formula	case	theory	remark	core-level Hf 4f7/2 binding-energy shift (relative to the substrate's own line) [eV]
clean (1̄11) face of HfO₂ in the monoclinic phase	surface Hf atom (bonded to 5 O, and to C of the adsorbate; 1.0 Å below the adsorbate-free surface's top heavy atom) beside reacted CF2 (split into CF (on Hf and O) and F (on Hf)), coverage 0.76 per nm²	HSE06 ΔSCF on r2SCAN+rVV10 geometries	its lab check passed, but had no case like this; other products may be lower; less sure for a transition metal in a compound	-0.02